{"compound": "bare (001) surface of C54-TiSi2", "system": "C atom (bonded to 3 H and C, and to Ti of the surface) of intact adsorbed C2H6, surface coverage 0.64 nm⁻²", "method": "PBEsol ΔSCF on r2SCAN+rVV10 geometries", "remark": "its lab check passed, but had no case like this; the thin slab distorts; the surface is metastable, as it has a lower form", "Fermi-referenced C 1s XPS binding energy calibrated to a single measured peak [eV]": 285.29}
{"compound": "La-doped anatase TiO2 with 1 La on the Ti sublattice and 1 Li at interstitial sites per 8 f.u.", "system": "lowest-energy config. found, stress σ = 0, s.g. P1", "method": "r2SCAN+rVV10", "remark": "not checked against measurements", "average La bond length [Å]": 2.350, "shortest La–ligand distance [Å]": 2.263, "La-site ECoN": 5.7, "maximum La displacement from the ideal position [Å]": 0.04, "average Ti bond length [Å]": 1.937, "shortest Ti–ligand distance [Å]": 1.742}
{"compound": "Mg-W co-doped wurtzite AlN with 25% Mg and 8.33% W on the cation sites", "system": "zero pressure, one Al32Mg12W4N48 SQS, single-domain state", "method": "HSE06", "remark": "not checked against measurements", "piezoelectric stress constant e33 [C/m2]": 1.75, "piezoelectric stress constant e31 [C/m2]": -0.51, "piezoelectric stress constant e15 [C/m2]": -0.26, "e31,f [C/m2]": -1.24}
{"compound": "wurtzite GaN", "space_group": "P63mc", "system": "Al on Ga's site next to interstitial N, charge +2, spin 1/2, about C1 symmetry, nucleus: N with 1 N at 1.18 Å and 1 Al at 1.91 Å, part of the defect and with the most spin", "method": "HSE06", "¹⁴N Fermi contact hyperfine constant [MHz]": 18.6, "b(¹⁴N) in A∥ = a + 2b [MHz]": 30.2, "¹⁴N quadrupole coupling constant e²qQ/h [MHz]": 5.34, "nuclear quadrupole coupling asymmetry η": 0.05, "spin density integrated over the atom's Voronoi cell [electrons]": 0.533, "atomic s spin population ρs (PAW sphere) [electrons]": 0.012}
{"compound": "interstitial H near the interface of pseudomorphic Ge on Si(001)", "system": "2.7 Å into the Si from interface 1, bonded to 1 Ge + 1 Si at charge +1, bonded to 1 Si at charge -1", "method": "HSE06", "remark": "one site in one model", "total spin moment in charge state -1 [μB]": 0.00, "length of the shortest bond formed by the H atom, with Si, charge state -1 [Å]": 1.653, "IAO charge of the H atom, charge state -1 [e]": -0.23}
{"compound": "amorphous SiO2 surface with an OH density of 4.1 nm⁻²", "system": "reaction O-H* + SiMe3(NEt2) → O-SiMe3* + HNEt2 (SiMe3(NEt2) = (diethylamino)trimethylsilane), cell footprint 1.45 nm²", "method": "rev-vdW-DF2//r2SCAN+rVV10", "remark": "r2SCAN+rVV10 missed its lab check on barriers; one patch of a glass that a learned potential made; the adsorbed and transition states count from slightly different forms of the surface; the reference surface relaxed to a lower form; the slab has a lower form", "barrier height measured from the adsorbed state [eV]": 0.39}
{"compound": "dissociation of adsorbed SiH2Cl2 into adsorbed SiH2Cl and Cl on Ir(111)", "method": "RPBE//rev-vdW-DF2", "remark": "it probably has a faster way to split; only an estimate, as no saddle converged; a reactant or product has no intact minimum", "transition-state energy referenced to the vapor-phase reactant [eV]": 0.56}
{"compound": "low-density a-InGaZnO4 model with ρ = 5.24 g·cm⁻³", "system": "O atom (neighbours Ga at 1.82 Å (which has 3 O), Zn at 1.86 Å (3 O), In at 2.26 Å (5 O); 2.61 Å from the defect) at an O vacancy (charge +1; the missing O was bonded to 2 Ga and 2 Zn; nearest metals Ga at 1.7 Å, Ga at 1.9 Å, Zn at 2.5 Å, Zn at 3.3 Å and Zn at 3.7 Å)", "method": "r²SCAN", "remark": "a learned potential made the glass; this form is never the stable one in HSE06", "s contribution to the local spin moment in the PAW sphere [electrons]": 0.004, "p spin population ρp inside the atom's PAW sphere [electrons]": 0.057}